First-principles data

r2SCAN+SOC + Boltzmann transport with a constant mean free path gives Cu3Au-type ZnPt3 (r2SCAN lattice parameters and atomic positions) (remark: the same calculation in r2SCAN missed its lab check) an ordinary RH at 295 K (low-field limit, negative if electron-like) of 0.032 ×10⁻¹⁰ m³/C.
LAK + Boltzmann transport with a constant relaxation time predicts that TlPd3H (space group Pm-3m, #221) (r2SCAN lattice parameters and atomic positions) (remark: the same calculation in r2SCAN missed its lab check on Hall coefficients for a constant mean free path; the mean Hall coefficient's sign depends on the scattering that is assumed) has an ordinary RH at 295 K (low-field limit, negative if electron-like) of -7.57 ×10⁻¹⁰ m³/C.
PBEsol + Boltzmann transport with a constant mean free path gives Ir3LaB2 (space group P6/mmm, #191) (r2SCAN lattice parameters and atomic positions) (remark: the same calculation in r2SCAN missed its lab check; so anisotropic that a polycrystal's value can lie far from the mean) a low-field ordinary Hall constant at 295 K for a field applied along the a direction (positive if hole-like) of 1.12 ×10⁻¹⁰ m³/C, a low-field ordinary Hall coefficient RH at 295 K for B ∥ c of 6.07 ×10⁻¹⁰ m³/C and a directionally averaged low-field Hall coefficient R0 at T = 295 K of 2.77 ×10⁻¹⁰ m³/C.
r2SCAN+SOC + Boltzmann transport with a constant mean free path predicts that lanthanum tritelluride (space group Cmcm, #63) (r²SCAN meta-GGA geometry, axes labelled b, c, a from longest to shortest) (remark: the same calculation in r2SCAN missed its lab check; without dispersion, so weakly bound layers or chains may lie too far apart; may not be converged; so anisotropic that a polycrystal's value can lie far from the mean; numerically unsure, as it hardly conducts in one direction) has a low-field ordinary Hall constant at 295 K for a field applied along the a direction (positive if hole-like) of -10.9 ×10⁻¹⁰ m³/C, an ordinary Hall effect (OHE) coefficient in a weak b-axis magnetic field at 295 K (negative for electrons) of 0.024 ×10⁻¹⁰ m³/C, a low-field ordinary Hall coefficient RH at 295 K for B ∥ c of -11.5 ×10⁻¹⁰ m³/C and a directionally averaged low-field Hall coefficient R0 at T = 295 K of -7.46 ×10⁻¹⁰ m³/C.
r2SCAN+SOC + Boltzmann transport with a constant relaxation time gives Zr2Ni2In (space group P4/mbm) (r2SCAN structure) (remark: the same calculation in r2SCAN missed its lab check on Hall coefficients for a constant mean free path; so anisotropic that a polycrystal's value can lie far from the mean) a low-field ordinary Hall constant at 295 K for a field applied along the a direction (positive if hole-like) of 3.36 ×10⁻¹⁰ m³/C, a low-field ordinary Hall coefficient RH at 295 K for B ∥ c of 10.0 ×10⁻¹⁰ m³/C and a directionally averaged low-field Hall coefficient R0 at T = 295 K of 5.57 ×10⁻¹⁰ m³/C.
PBEsol + Boltzmann transport with a constant mean free path gives TlCa3N (space group Pm-3m, #221) (r2SCAN lattice parameters and atomic positions) (remark: the same calculation in r2SCAN missed its lab check; the mean Hall coefficient's sign depends on the scattering that is assumed) an ordinary RH at 295 K (low-field limit, negative if electron-like) of -0.384 ×10⁻¹⁰ m³/C.
HSE06 + Boltzmann transport with a constant mean free path predicts that Lu6Ni2Ga (space group Immm) (r2SCAN structure, axes a < b < c) (remark: the same calculation in r2SCAN missed its lab check; a component's sign depends on the scattering that is assumed) has a low-field ordinary Hall constant at 295 K for a field applied along the a direction (positive if hole-like) of -5.58 ×10⁻¹⁰ m³/C, an ordinary Hall effect (OHE) coefficient in a weak b-axis magnetic field at 295 K (negative for electrons) of 19.8 ×10⁻¹⁰ m³/C, a low-field ordinary Hall coefficient RH at 295 K for B ∥ c of -1.28 ×10⁻¹⁰ m³/C and a directionally averaged low-field Hall coefficient R0 at T = 295 K of 4.31 ×10⁻¹⁰ m³/C.
r2SCAN + Boltzmann transport with electron-phonon scattering gives Rh3Li (space group Imm2, #44) (setting with a shortest and b longest) (remark: this method missed its lab check on Hall coefficients for a constant mean free path; so anisotropic that a polycrystal's value can lie far from the mean) a low-field ordinary Hall constant at 295 K for a field applied along the a direction (positive if hole-like) of 0.982 ×10⁻¹⁰ m³/C, an ordinary Hall effect (OHE) coefficient in a weak b-axis magnetic field at 295 K (negative for electrons) of 1.39 ×10⁻¹⁰ m³/C, a low-field ordinary Hall coefficient RH at 295 K for B ∥ c of 1.69 ×10⁻¹⁰ m³/C, a directionally averaged low-field Hall coefficient R0 at T = 295 K of 1.35 ×10⁻¹⁰ m³/C and a lattice-scattering-limited Hall mobility at 295 K based on averages over directions of 12 cm²/(V s).
r2SCAN+SOC + Boltzmann transport with a constant relaxation time gives BaBi3 (space group Pm-3m) (r2SCAN structure) (remark: the same calculation in r2SCAN missed its lab check on Hall coefficients for a constant mean free path; without dispersion, so weakly bound layers or chains may lie too far apart; the lattice has imaginary phonons at 295 K in one or more functionals) an ordinary RH at 295 K (low-field limit, negative if electron-like) of 4.57 ×10⁻¹⁰ m³/C.
r2SCAN+SOC + Boltzmann transport with a constant relaxation time predicts that AlRhLi2 (space group F-43m, #216) (r2SCAN lattice parameters and atomic positions) (remark: the same calculation in r2SCAN missed its lab check on Hall coefficients for a constant mean free path; the mean Hall coefficient's sign depends on the scattering that is assumed) has an ordinary RH at 295 K (low-field limit, negative if electron-like) of 0.128 ×10⁻¹⁰ m³/C.
LAK + Boltzmann transport with a constant mean free path predicts that SnCu4Sc (space group F-43m, #216) (r2SCAN lattice parameters and atomic positions) (remark: the same calculation in r2SCAN missed its lab check; the lattice has imaginary phonons at 295 K in one or more functionals) has an ordinary RH at 295 K (low-field limit, negative if electron-like) of -2.52 ×10⁻¹⁰ m³/C.
PBEsol + Boltzmann transport with a constant mean free path gives NiAs-type platinum monobismuthide (space group P63/mmc, #194) (r2SCAN lattice parameters and atomic positions) (remark: the same calculation in r2SCAN missed its lab check) a low-field ordinary Hall constant at 295 K for a field applied along the a direction (positive if hole-like) of -1.21 ×10⁻¹⁰ m³/C, a low-field ordinary Hall coefficient RH at 295 K for B ∥ c of -1.39 ×10⁻¹⁰ m³/C and a directionally averaged low-field Hall coefficient R0 at T = 295 K of -1.27 ×10⁻¹⁰ m³/C.
PBEsol + Boltzmann transport with electron-phonon scattering predicts that NaCl-type yttrium arsenide (remark: the same calculation in r2SCAN missed its lab check on Hall coefficients for a constant mean free path; may not be converged; the functionals disagree on the Hall coefficient's sign) has an ordinary RH at 295 K (low-field limit, negative if electron-like) of 1.55 ×10⁻¹⁰ m³/C and a phonon-limited μH(295 K) of 7.5 cm²/(V s).
HSE06 + Boltzmann transport with a constant mean free path predicts that CuHf2Si4 (space group Cmcm, #63) (after r2SCAN structural relaxation, unit cell with c < a < b) (remark: the same calculation in r2SCAN missed its lab check; a component's sign depends on the scattering that is assumed; so anisotropic that a polycrystal's value can lie far from the mean) has a low-field ordinary Hall constant at 295 K for a field applied along the a direction (positive if hole-like) of 10.1 ×10⁻¹⁰ m³/C, an ordinary Hall effect (OHE) coefficient in a weak b-axis magnetic field at 295 K (negative for electrons) of 0.178 ×10⁻¹⁰ m³/C, a low-field ordinary Hall coefficient RH at 295 K for B ∥ c of 8.23 ×10⁻¹⁰ m³/C and a directionally averaged low-field Hall coefficient R0 at T = 295 K of 6.18 ×10⁻¹⁰ m³/C.
LAK + Boltzmann transport with a constant relaxation time gives YMg4Cu (space group Cmmm) (r2SCAN structure, axes c < a < b) (remark: the same calculation in r2SCAN missed its lab check on Hall coefficients for a constant mean free path; a component's sign depends on the scattering that is assumed; so anisotropic that a polycrystal's value can lie far from the mean) a low-field ordinary Hall constant at 295 K for a field applied along the a direction (positive if hole-like) of -0.185 ×10⁻¹⁰ m³/C, an ordinary Hall effect (OHE) coefficient in a weak b-axis magnetic field at 295 K (negative for electrons) of 0.409 ×10⁻¹⁰ m³/C, a low-field ordinary Hall coefficient RH at 295 K for B ∥ c of -1.55 ×10⁻¹⁰ m³/C and a directionally averaged low-field Hall coefficient R0 at T = 295 K of -0.441 ×10⁻¹⁰ m³/C.
PBEsol + Boltzmann transport with electron-phonon scattering predicts that half-Heusler CuMgSb (space group F-43m, #216) (remark: the same calculation in r2SCAN missed its lab check on Hall coefficients for a constant mean free path) has an ordinary RH at 295 K (low-field limit, negative if electron-like) of 10.1 ×10⁻¹⁰ m³/C and a phonon-limited μH(295 K) of 56 cm²/(V s).
r2SCAN+SOC + Boltzmann transport with a constant relaxation time gives γ-ZrH (space group P42/mmc) (r2SCAN structure) (remark: the same calculation in r2SCAN missed its lab check on Hall coefficients for a constant mean free path; the mean Hall coefficient's sign depends on the scattering that is assumed; so anisotropic that a polycrystal's value can lie far from the mean) a low-field ordinary Hall constant at 295 K for a field applied along the a direction (positive if hole-like) of -1.10 ×10⁻¹⁰ m³/C, a low-field ordinary Hall coefficient RH at 295 K for B ∥ c of 0.352 ×10⁻¹⁰ m³/C and a directionally averaged low-field Hall coefficient R0 at T = 295 K of -0.613 ×10⁻¹⁰ m³/C.
r2SCAN + Boltzmann transport with a constant relaxation time gives breithauptite (NiSb) (space group P63/mmc) (r2SCAN structure) (remark: this method missed its lab check on Hall coefficients for a constant mean free path; the mean Hall coefficient's sign depends on the scattering that is assumed) a low-field ordinary Hall constant at 295 K for a field applied along the a direction (positive if hole-like) of 0.814 ×10⁻¹⁰ m³/C, a low-field ordinary Hall coefficient RH at 295 K for B ∥ c of -0.705 ×10⁻¹⁰ m³/C and a directionally averaged low-field Hall coefficient R0 at T = 295 K of 0.308 ×10⁻¹⁰ m³/C.
HSE06 + Boltzmann transport with a constant relaxation time predicts that Cu2TiAl (space group Fm-3m) (r2SCAN structure) (remark: the same calculation in r2SCAN missed its lab check on Hall coefficients for a constant mean free path) has an ordinary RH at 295 K (low-field limit, negative if electron-like) of -1.98 ×10⁻¹⁰ m³/C.
HSE06 + Boltzmann transport with a constant relaxation time predicts that GaLa3Br3 (space group Pm-3m, #221) (r2SCAN lattice parameters and atomic positions) (remark: the same calculation in r2SCAN missed its lab check on Hall coefficients for a constant mean free path; without dispersion, so weakly bound layers or chains may lie too far apart) has an ordinary RH at 295 K (low-field limit, negative if electron-like) of -2.41 ×10⁻¹⁰ m³/C.
r2SCAN + Boltzmann transport with a constant relaxation time predicts that YNiIn2 (space group Cmcm) (r2SCAN structure, axes a < c < b) (remark: this method missed its lab check on Hall coefficients for a constant mean free path) has a low-field ordinary Hall constant at 295 K for a field applied along the a direction (positive if hole-like) of 2.37 ×10⁻¹⁰ m³/C, an ordinary Hall effect (OHE) coefficient in a weak b-axis magnetic field at 295 K (negative for electrons) of 2.63 ×10⁻¹⁰ m³/C, a low-field ordinary Hall coefficient RH at 295 K for B ∥ c of 4.33 ×10⁻¹⁰ m³/C and a directionally averaged low-field Hall coefficient R0 at T = 295 K of 3.11 ×10⁻¹⁰ m³/C.
HSE06 + Boltzmann transport with a constant mean free path predicts that Cu9Mg2La (space group P63/mmc, #194) (r2SCAN lattice parameters and atomic positions) (remark: the same calculation in r2SCAN missed its lab check) has a low-field ordinary Hall constant at 295 K for a field applied along the a direction (positive if hole-like) of 5.39 ×10⁻¹⁰ m³/C, a low-field ordinary Hall coefficient RH at 295 K for B ∥ c of -6.45 ×10⁻¹⁰ m³/C and a directionally averaged low-field Hall coefficient R0 at T = 295 K of 1.44 ×10⁻¹⁰ m³/C.
LAK + Boltzmann transport with a constant relaxation time gives Be2Hf (space group P6/mmm, #191) (r2SCAN lattice parameters and atomic positions) (remark: the same calculation in r2SCAN missed its lab check on Hall coefficients for a constant mean free path; the lattice has imaginary phonons at 295 K in one or more functionals) a low-field ordinary Hall constant at 295 K for a field applied along the a direction (positive if hole-like) of 0.831 ×10⁻¹⁰ m³/C, a low-field ordinary Hall coefficient RH at 295 K for B ∥ c of 3.22 ×10⁻¹⁰ m³/C and a directionally averaged low-field Hall coefficient R0 at T = 295 K of 1.63 ×10⁻¹⁰ m³/C.
HSE06 + Boltzmann transport with a constant mean free path gives copper ditelluride (space group Pa-3, #205) (r2SCAN lattice parameters and atomic positions) (remark: the same calculation in r2SCAN missed its lab check) an ordinary RH at 295 K (low-field limit, negative if electron-like) of 1.86 ×10⁻¹⁰ m³/C.